Computed values

a collision-limit estimate on ωB97M(2)//PBE0-D3(BJ) run on gas-phase reaction WI → W + I (remark: not checked against measurements; a ground state's spin is unsure) finished: common logarithm of an upper bound on the high-pressure-limit rate constant in s⁻¹ at 200 °C = -17.8, common logarithm of an upper bound on the high-pressure-limit rate constant in s⁻¹ at 300 °C = -12.2, common logarithm of an upper bound on the high-pressure-limit rate constant in s⁻¹ at 400 °C = -8.3
a collision-limit estimate on PBE0-D3(BJ) run on the gas-phase reaction NbFCl4 → NbCl4 + F (remark: not checked against measurements) finished: common logarithm of an upper bound on the high-pressure-limit rate constant in s⁻¹ at 200 °C = -29.8, common logarithm of an upper bound on the high-pressure-limit rate constant in s⁻¹ at 300 °C = -21.6, common logarithm of an upper bound on the high-pressure-limit rate constant in s⁻¹ at 400 °C = -15.8
a collision-limit estimate on CCSD(T)//PBE0-D3(BJ) run on gas-phase reaction [YI3]2 → 2 YI3 (remark: not checked against measurements) finished: common logarithm of an upper bound on the high-pressure-limit rate constant in s⁻¹ at 200 °C = -4.0, common logarithm of an upper bound on the high-pressure-limit rate constant in s⁻¹ at 300 °C = 0.0, common logarithm of an upper bound on the high-pressure-limit rate constant in s⁻¹ at 400 °C = 2.9
a collision-limit estimate on ωB97M(2)//PBE0-D3(BJ) run on gas-phase reaction BiH2 → BiH + H (remark: not checked against measurements; spin-orbit coupling is treated only roughly) finished: common logarithm of an upper bound on the high-pressure-limit rate constant in s⁻¹ at 200 °C = -7.4, common logarithm of an upper bound on the high-pressure-limit rate constant in s⁻¹ at 300 °C = -3.4, common logarithm of an upper bound on the high-pressure-limit rate constant in s⁻¹ at 400 °C = -0.6
a collision-limit estimate on r2SCAN-D4//PBE0-D3(BJ) run on gas-phase reaction SnEt4 → SnEt3 + Et (remark: not checked against measurements) finished: common logarithm of an upper bound on the high-pressure-limit rate constant in s⁻¹ at 200 °C = -6.0, common logarithm of an upper bound on the high-pressure-limit rate constant in s⁻¹ at 300 °C = -1.4, common logarithm of an upper bound on the high-pressure-limit rate constant in s⁻¹ at 400 °C = 1.8
a collision-limit estimate on CCSD(T)//PBE0-D3(BJ) run on the gas-phase reaction [ZnH(NMe2)]2 → 2 ZnH(NMe2) (remark: not checked against measurements) finished: common logarithm of an upper bound on the high-pressure-limit rate constant in s⁻¹ at 200 °C = 1.2, common logarithm of an upper bound on the high-pressure-limit rate constant in s⁻¹ at 300 °C = 4.3, common logarithm of an upper bound on the high-pressure-limit rate constant in s⁻¹ at 400 °C = 6.3
a collision-limit estimate on ωB97M-V//PBE0-D3(BJ) run on gas-phase reaction BHCl2 → BCl2 + H (remark: not checked against measurements) finished: common logarithm of an upper bound on the high-pressure-limit rate constant in s⁻¹ at 200 °C = -32.2, common logarithm of an upper bound on the high-pressure-limit rate constant in s⁻¹ at 300 °C = -23.7, common logarithm of an upper bound on the high-pressure-limit rate constant in s⁻¹ at 400 °C = -17.6
a collision-limit estimate on PBE0-D3(BJ) run on gas-phase reaction TiCp2(OtBu)2 → TiCp2(OtBu) + OtBu (remark: not checked against measurements) finished: common logarithm of an upper bound on the high-pressure-limit rate constant in s⁻¹ at 200 °C = -6.9, common logarithm of an upper bound on the high-pressure-limit rate constant in s⁻¹ at 300 °C = -2.1, common logarithm of an upper bound on the high-pressure-limit rate constant in s⁻¹ at 400 °C = 1.3
a collision-limit estimate on r2SCAN-D4//PBE0-D3(BJ) run on the gas-phase reaction Si(CH2SiMe3)(NMe2)3 → Si(NMe2)3 + CH2SiMe3 (remark: not checked against measurements) finished: common logarithm of an upper bound on the high-pressure-limit rate constant in s⁻¹ at 200 °C = -16.6, common logarithm of an upper bound on the high-pressure-limit rate constant in s⁻¹ at 300 °C = -9.9, common logarithm of an upper bound on the high-pressure-limit rate constant in s⁻¹ at 400 °C = -5.1
a collision-limit estimate on ωB97M-V//PBE0-D3(BJ) run on the gas-phase reaction Ru(CO)4(thf) → Ru(CO)4 + THF, thf: tetrahydrofuran (remark: not checked against measurements) finished: common logarithm of an upper bound on the high-pressure-limit rate constant in s⁻¹ at 200 °C = 11.6, common logarithm of an upper bound on the high-pressure-limit rate constant in s⁻¹ at 300 °C = 12.9
a collision-limit estimate on ωB97M(2)//PBE0-D3(BJ) run on the gas-phase reaction ZrF4(py) → ZrF4 + pyridine, py: pyridine (remark: not checked against measurements) finished: common logarithm of an upper bound on the high-pressure-limit rate constant in s⁻¹ at 200 °C = 6.1, common logarithm of an upper bound on the high-pressure-limit rate constant in s⁻¹ at 300 °C = 8.1, common logarithm of an upper bound on the high-pressure-limit rate constant in s⁻¹ at 400 °C = 9.5
a collision-limit estimate on ωB97M-V//PBE0-D3(BJ) run on gas-phase reaction Fe(CO)4 → Fe(CO)3 + CO (remark: not checked against measurements; unsure, as CCSD(T) disagrees; a ground state's spin is unsure) finished: common logarithm of an upper bound on the high-pressure-limit rate constant in s⁻¹ at 200 °C = 4.5, common logarithm of an upper bound on the high-pressure-limit rate constant in s⁻¹ at 300 °C = 6.9, common logarithm of an upper bound on the high-pressure-limit rate constant in s⁻¹ at 400 °C = 8.5